First-principles data

Crystal  System  Theory  Remark  Aluminum-27 A-tensor principal value closest to zero [MHz]  Intermediate-magnitude principal value of the ²⁷Al hyperfine tensor [MHz]  Principal ²⁷Al hyperfine coupling of largest magnitude [MHz]
sapphire (Al2O3)  (C_O + Ga_Al) complex, charge 0, spin 1, about C1 symmetry, nucleus: Al with 5 O at 1.83 to 2.06 Å and 1 C at 2.08 Å, 2.08 Å from the atom with the most spin  DFT-HSE06  the isotropic part lacks core polarization  27.0  27.2  45.1